First-principles data

Within GGA-PBE, TaSiC2 (space group P63mc, No. 186) is found to have a density of electronic states g(E) within roughly 0.2 eV on either side of the Fermi level of 0.335 states/eV per atom.
Within r2SCAN+rVV10, GaBBi2 (space group P3m1) is found to have a density of electronic states g(E) within roughly 0.2 eV on either side of the Fermi level of 0.201 states/eV per atom and a mean Fermi speed of 4.273 10⁵ m/s.
lutetium (space group P63/mmc, No. 194) was studied in r2SCAN meta-GGA, where its density of electronic states g(E) within roughly 0.2 eV on either side of the Fermi level equals 1.665 states/eV per atom and its mean Fermi speed equals 3.049 10⁵ m/s.
Ni4CoFe5 (space group C2/m, No. 12) ([010]–[001] shear strain: +6.75%) was studied in GGA-PBEsol, where its density of electronic states g(E) within roughly 0.2 eV on either side of the Fermi level equals 0.829 states/eV per atom, its spin polarization near E_F equals -52.85 % and its largest atomic spin magnetic moment equals 2.646 Bohr magnetons.